First-principles data

## LaY4Cd (P4/mmm)
SevenNet-0 (machine-learned potential) results
C44: 4.20 GPa
VRH Poisson's ratio: 0.437
aggregate compressional wave velocity V_P: 2.949 km/s
speed of sound (shear waves, polycrystal): 0.984 km/s
Debye characteristic temperature from elastic data: 105.5 K

## NbS2H (R3m)
SOGGA results
directionally averaged hole effective mass (harmonic mean): 0.927 mₑ

## Ca2YS3 (P-3m1)
HSE06 results
density of electronic states g(E) within roughly 0.2 eV on either side of the Fermi level: 0.202 states/eV per atom
Voigt–Reuss–Hill shear modulus: 49.10 GPa
VRH Young's modulus: 120.0 GPa
C11: 134.7 GPa
C12: 35.37 GPa
C13: 45.86 GPa

## Ba2La2AsP (Imma)
PBEsol results
remark: without LO-TO splitting
highest phonon wavenumber at q = 0 (without LO–TO splitting): 197 cm^-1

## ScBi2O4Br (P4/mmm)
PBEsol results
min. optical phonon freq. at Γ (imag. as negative): 50.32 cm^-1
one-third of the trace of the high-frequency dielectric tensor: 6.434
long-wavelength refractive index n_∞ averaged over polarisation directions: 2.537

## ZrPdNiGa (F-43m)
HSEsol results
theoretical E_g: 0.00 eV

## LiAgAl2Se3Te (P1)
MN15-L results
electron effective mass m*: 0.32 mₑ

## Ta2Ru2CN (Pm)
vdW-DF2 results
density of electronic states g(E) within roughly 0.2 eV on either side of the Fermi level: 0.568 states/eV per atom

## Mg2Zn3Al (R-3m)
PET-OMAD-S (machine-learned potential) results
min. optical phonon freq. at Γ (imag. as negative): 59.08 cm^-1

## Ba2PtSe (R-3m)
r2SCAN results
remark: without LO-TO splitting
highest phonon wavenumber at q = 0 (without LO–TO splitting): 124 cm^-1

## Zn2SnSeS3 (Cm)
LDA results
volume per atom: 21.8 Å³ per atom

## CaWO4 (I41/a)
r2SCAN results
unit-cell edge length a: 5.243 Å
cell parameter along the c axis: 11.34 Å
mass density: 6.135 g/cm^3
mean distance to the closest neighbouring atom: 1.897 Å
measured: a = 5.25, c = 11.4 Å (scheelite), density 6.1 g/cm³ (scheelite, synthetic)

## HfNb3N4 (Pmmm)
PET-OMAD-S (machine-learned potential) results
volume per atom: 10.7 Å³ per atom

## Cu3N (Pm-3m), +0.8% biaxial strain in the (110) plane
MACE-MPA-0 (machine-learned potential) results
strain energy per atom: 0.795 meV per atom
mean in-plane normal stress in the tension-positive convention: 1.149 GPa

## CoNi3 (I4/mmm)
RPA@PBEsol results
remark: doubtful: it includes the strain energy of another functional's geometry
formation energy per atom: 0.00 eV per atom

## CsKIn2Cl6 (R3)
WC results
directionally averaged hole effective mass (harmonic mean): 1.062 mₑ

## Ga2AlPAs2 (Imm2)
PET-OMAD-S (machine-learned potential) results
volume per atom: 21.9 Å³ per atom

## Ni2GaSb (P-6m2), on the lattice of Ni2SnSb
LDA results
density of electronic states g(E) within roughly 0.2 eV on either side of the Fermi level: 0.562 states/eV per atom
average electron speed at the Fermi level: 6.157 10⁵ m/s

## ordered Mg0.5Hg0.5S (Pmn21), with the lattice vectors of MgHgSe2
HISS results
min. optical phonon freq. at Γ (imag. as negative): 29.66 cm^-1

## Nb6GaBi (Pm-3)
MACE-MPA-0 (machine-learned potential) results
min. optical phonon freq. at Γ (imag. as negative): 87.53 cm^-1

## Ba2Y2O5 (C2/m)
DD-r2SCANH results
theoretical E_g: 5.22 eV

## CaMg3Se4 (Pm-3m)
PBE0 results
remark: doubtful: it includes the strain energy of another functional's geometry
excess enthalpy over a mechanical mixture of Fm-3m MgSe and Fm-3m CaSe: 57.87 meV per atom

## WPt2Ni (I4/mmm), with the lattice vectors of TaPt2Ni
TPSS results
total magnetic moment per atom: 0.00 μB per atom

## MgCd3SeTe3 (P3m1), under uniaxial strain of -1.5% in the [11-20] direction
HSEsol results
theoretical minimum direct band gap: 1.304 eV
strain energy per atom: 0.947 meV per atom
uniaxial stress σ (positive in tension): -0.633 GPa

## InAl3P3As (R3m)
r2SCAN results
volume per atom: 22.4 Å³ per atom

## BaSrCa2P2O (I4mm), -0.5% uniaxial strain along [001]
HISS results
theoretical E_g: 1.76 eV

## Mg2TiCu (I4/mmm)
PBEsol results
electrical resistivity at 300 K: 39.8 μΩ·cm

## TaCu2 (Fmmm)
PBEsol results
remark: doubtful: it relaxed to a cell whose proportions differ from the given one's by over 8%
volume per atom: 13.5 Å³ per atom

## CaCdAl8O14 (C2), under uniaxial strain of -0.75% in the [010] direction
r2SCAN results
volume per atom: 12.2 Å³ per atom

## Ba3La4O9 (R-3)
r2SCAN results
remark: without LO-TO splitting
highest phonon wavenumber at q = 0 (without LO–TO splitting): 635 cm^-1

## BaCu3O4 (Cmmm), under uniaxial strain of +3% in the [001] direction
LDA results
total magnetic moment per atom: 0.00 μB per atom

## Rh2Al3 (I4/mmm)
PBEsol results
volume per atom: 13.7 Å³ per atom